Simulation summary

Mg3Hf2In3 in P4/mmm, No. 123 was studied in r2SCAN meta-GGA, where its density equals 7.31 g/cm³, its energy above competing phases equals 51 meV/atom, its cohesive energy equals 3.27 eV/atom and its states at Fermi level equals 0.49 per eV per atom.
Ta2Be3 in P-3m1, No. 164 was studied in r2SCAN meta-GGA, where its density equals 10.53 g/cm³, its energy above competing phases equals 67 meV/atom, its cohesive energy equals 5.63 eV/atom and its states at Fermi level equals 0.54 per eV per atom.